Simulation summary

two-layer pseudowollastonite (monocalcium silicate), uniaxial strain ε = +1.2% along [001]; PET-MAD-S 1.6+D3(BJ) (machine-learned potential); energy relative to the unstrained cell: 0.680 meV/atom; uniaxial stress, positive in tension: 1.449 GPa
zincblende aluminium arsenide, uniaxial strain ε = -1.5% along [110]; CHGNet 0.3.0 (machine-learned potential); energy relative to the unstrained cell: 0.361 meV/atom; uniaxial stress, positive in tension: -0.157 GPa
AlCuInLiTe4 (I-4), uniaxial strain ε = +1% along [110]; r2SCAN meta-GGA; energy relative to the unstrained cell: 0.472 meV/atom; uniaxial stress, positive in tension: 0.496 GPa
RbBa2TaO5 (Immm), +1.6% biaxial strain in the (010) plane, other dimensions held; SevenNet-l3i5+D3(BJ) (machine-learned potential); energy relative to the unstrained cell: 6.274 meV/atom; mean in-plane stress, positive in tension: 3.337 GPa
Sr2GeO4 (I4/mmm), +2% biaxial strain in the (001) plane, other dimensions held; rigid-ion Morse (force field); energy relative to the unstrained cell: 8.656 meV/atom; mean in-plane stress, positive in tension: 4.945 GPa
Ca3GeO (Imma), +0.75% biaxial strain in the (001) plane; r2SCAN+D3(BJ); energy relative to the unstrained cell: 1.082 meV/atom; mean in-plane stress, positive in tension: 1.112 GPa
pyrochlore-type scandium pyrosilicate, -1% (111) biaxial strain; rigid-ion Morse (force field); energy relative to the unstrained cell: 0.499 meV/atom; mean in-plane stress, positive in tension: -0.738 GPa
ordered ZnSn0.5Si0.5O3 (R3), +1.2% (11-20) biaxial strain; DFT (PBEsol); energy relative to the unstrained cell: 3.079 meV/atom; mean in-plane stress, positive in tension: 4.109 GPa
Rb2ZnGeSe4 (I-42m), -2% biaxial strain in the (100) plane; BEEF-vdW; energy relative to the unstrained cell: 4.310 meV/atom; mean in-plane stress, positive in tension: -1.130 GPa
AgCu2SbTe4 (I-42m), -1.5% (110) biaxial strain; HSE06 hybrid DFT; energy relative to the unstrained cell: 3.575 meV/atom; mean in-plane stress, positive in tension: -1.290 GPa
Ca3GaO (Pm-3m), -0.8% (001) biaxial strain; HSEsol (remark: doubtful: the k-mesh, or the interpolation on it, may be too coarse); energy relative to the unstrained cell: 1.171 meV/atom; mean in-plane stress, positive in tension: -1.048 GPa
ordered Cd0.75Hg0.25S0.5Se0.5 (R3m), strained +3.38% in shear between [0001] and [11-20]; r2SCAN meta-GGA; energy relative to the unstrained cell: 1.293 meV/atom; shear stress: 0.451 GPa